Computed values

transition-state theory on HSE06-D3(BJ)//r²SCAN+rVV10 gives the reaction C3H9Si* + H2 → C3H10Si + H* at a full inhibitor layer of hexamethyldisilazane (bound by SiMe3(NHSiMe3) + H* → SiC3H9* + SiC3H11N; 2.8 per nm²) on non-crystalline SiO2 with 4.1 surface OH groups per square nanometer (cell footprint 1.45 nm², gas pressure set to 10 Pa) (remark: r2SCAN+rVV10 missed its lab check on layers' densities and losses; one patch of a glass that a learned potential made; the loss may only thin the layer; the slab has a lower form) a log10 of the net rate per site in s⁻¹, ignoring competing reactions (150 °C) of -26.7, a log10 of the net rate per site in s⁻¹, ignoring competing reactions (250 °C) of -21.0, a log10 of the net rate per site in s⁻¹, ignoring competing reactions (350 °C) of -17.2 and a log10 of the net rate per site in s⁻¹, ignoring competing reactions (450 °C) of -14.4.
r²SCAN+rVV10 predicts that a slab model of the monoclinic HfO2 (-111) surface (P21/c, free-standing, 6 cation layers) (bare slab, 1 Be_Hf + 1 V_O per 44 Å² cell, Be in the 2nd cation layer) (remark: this method missed its lab check) has a segregation energy from the film's middle (negative if favorable) of -0.466 eV per Be.
ωB97M-V/SMD//B3LYP-D4 predicts that the aqueous cleavage of the Si-O bond of SiF-O at a corner of the cage Si4O6, whose other corners bear H (a cluster model of SiO2) by acid hydrolysis with H3O⁺ (with 3 extra explicit solvent waters and 1 molar etchant, a second alternative (associative) to the lowest-lying pathway found) (remark: this method missed its lab check; probably too high, as the hydronium must stay beside the bond) has a Gibbs energy barrier at 25 °C (largest rise from the reactants or any minimum reached first) of 69.0 kJ/mol.
r²SCAN+rVV10//rev-vdW-DF2 gives the reaction SiH3N(C(CH3)(NCH3))(CH3)* → Me-amd* + SiH3* on Si-terminated CoSi2(111) (Me-amd: N,N'-dimethylacetamidinate) (remark: the same calculation in rev-vdW-DF2 missed its lab check) an activation barrier from the adsorbed reactant of 0.66 eV and an energy of the transition state relative to the gas-phase reactant of -0.59 eV.
optB88-vdW on rev-vdW-DF2 geometries gives an ordered monolayer of the phosphonic acid C10H6F17O3P (R-PO(OH)2 → RPO3H* + H*, R = 1H,1H,2H,2H-perfluorodecyl, H* on a surface anion) on bare monoclinic HfO2(001) substrate (remark: not checked against measurements; a small difference, which magnifies errors; at one density or more, includes a rearrangement of the surface; at one density or more, protons moved, so the layer isn't quite the equation's product) a reaction energy per added molecule (on going from 2.53 to 3.79 per nm², negative if favourable) of -4.3 eV.
r²SCAN+rVV10 predicts that a shorted metal-ferroelectric-metal structure of Pca2_1 Hf0.5Zr0.5O2(001) with Ti-terminated TiN(111) as top and bottom electrodes (8 cation planes thick, ordered alloy, rock-salt TiN strained to fit the film, abrupt single-domain model, polarization counted from cubic fluorite, with 1/2 F added for each outermost cation at its top interface) (remark: not checked against measurements; sensitive to spin) has a difference between the polarities in the two interfaces' mean electron barrier (polarized up minus down) of 0.30 eV.
r2SCAN predicts that Ag at the Σ11 (332)[1-10] symmetric tilt grain boundary in fcc Cu (substituting for Cu 1.1 Å from the boundary plane, one solute atom per 1.20 nm²) (remark: this method missed its lab check) has a segregation energy from a substitutional site in bulk Cu (negative if bound) of -0.27 eV.
optB88-vdW//rev-vdW-DF2 gives the reaction (Cp)* → CHCHCHCHCH* on Al-terminated θ-CuAl2(001) (remark: the same calculation in rev-vdW-DF2 missed its lab check) an activation barrier from the adsorbed reactant of 1.40 eV.